## HfTi2S2Se4 in P3m1
rev-vdW-DF2 results
bulk modulus: 36 GPa

## tetragonal I (iodine) in I4/mmm, pressure: 4 GPa
GW (G0W0@PBEsol) results
calculated band gap: 0.0 eV
measured: I (phase not stated) at ambient pressure: band gap 1.3 eV (approximate)

## BaSrAg2Au2Sn2Se8 in P2
HSE06 results
lattice constant a: 7.013 Å
lattice constant b: 8.250 Å
lattice constant c: 8.038 Å
density: 6.096 g/cm³
mean distance to the nearest neighbour: 2.596 Å
β of the conventional cell: 93.66 °

## tetragonal Ca₅Bi₂O₂ in P4/mmm, (001)-plane biaxial strain: +1.2%
PBEsol+D3 results
volume: 23 Å³/atom

## cubic MnAu₂Ga in Fm3̄m
HSE06 results
calculated band gap: 0.0 eV

## rhombohedral GaAl₆P₄As₃ in R3m
PET-MAD-S 1.6 (machine-learned potential) results
elastic constant C44: 38.68 GPa
Poisson's ratio (Hill average): 0.252
Vickers hardness (empirical estimate): 6.647 GPa
longitudinal speed of sound in a polycrystal: 6.437 km/s
transverse speed of sound in a polycrystal: 3.707 km/s
elastic Debye temperature: 440.8 K

## tetragonal AgSbF₄ in P4/mmm
RS-DDH results
calculated band gap: 4.0 eV

## MgHg3SeSTe2 in Cm
HSE06 results
calculated smallest direct gap: 0.554 eV

## gamma-manganese sulfide, spiral magnetic structure, 90° turn angle
HSE06 results
net moment: 0.0 μB/atom

## orthorhombic Ru₃Al₂Si in Cmmm, (100)-plane biaxial strain: +3%
PBEsol+DMFT results
largest lasting moment of a d shell in the paramagnet: 0.107 μB
largest instantaneous moment of a d shell: 1.421 μB
mass enhancement of the quasiparticles: 1.160

## monoclinic Cd₃Zn₂Te₄Se in Cm, pressure: 6 GPa
SG4 results
hole mass (harmonic mean over directions): 0.180 m_e

## monoclinic C₆H₅N₃OS in P2₁, pressure: 6 GPa
r²SCAN+D3(BJ) results
remark: without LO-TO splitting
top optical phonon: 3233 cm-1

## cubic TiGa₇ in Fm3̄m, (001)-plane biaxial strain: +0.5%
MS-B86bl results
density of states within about 0.2 eV of the Fermi level: 0.516 states/eV per atom

## trigonal Sn₂PtS₃Se₃ in P3m1
CAM-B3LYP results
calculated smallest direct gap: 4.484 eV

## HT-TiPtGe in Pnma, -2.25% biaxial strain in the (001) plane
r2SCAN results
remark: doubtful: the average over energy may be far from the value at the Fermi level itself, and can even change the other way
density of states within about 0.4 eV of the Fermi level: 0.394 states/eV per atom

## V2WO8 in P1, Cm order with 20% unlike pairs
PET-OMat-S (machine-learned potential) results
volume: 13 Å³/atom

## LiNaPb2Cl6 in R3, R3 order with 100% unlike pairs
PBEsol results
volume: 26 Å³/atom

## trigonal BaTiTe₃ in P3m1
optB88-vdW results
calculated band gap: 0.2 eV

## TiCo5 in F-43m
mTASK results
remark: doubtful
net moment: 1.3 μB/atom

## VMo2S4 in C2/m, +2.4% uniaxial strain along [001]
r2SCAN results
density of states within about 0.2 eV of the Fermi level: 0.324 states/eV per atom
spin polarisation near the Fermi level: 29.84 %
largest spin moment on one atom: 1.921 μB

## orthorhombic RhB₂ in Pmmn
SevenNet-l3i5 (machine-learned potential) results
energy of formation: -0.2 eV/atom

## rhombohedral Na₄LiI₅ in R3̄m, (112̄0)-plane biaxial strain: +2%
r2SCAN results
hole mass (harmonic mean over directions): 0.914 m_e
energy relative to the unstrained cell: 2.530 meV/atom
mean in-plane stress, positive in tension: 0.619 GPa

## hexagonal In₄Pd₂GaAl in P6̄m2
LDA+SOC results
density of states within about 0.2 eV of the Fermi level: 0.402 states/eV per atom

## orthorhombic MnPt₂Al in Cmmm
PET-OMat-S (machine-learned potential) results
remark: not the ground state
shear modulus (Hill average): 70.46 GPa
Young's modulus (Hill average): 182.7 GPa
Poisson's ratio (Hill average): 0.296
longitudinal speed of sound in a polycrystal: 4.282 km/s
transverse speed of sound in a polycrystal: 2.303 km/s
elastic Debye temperature: 312.1 K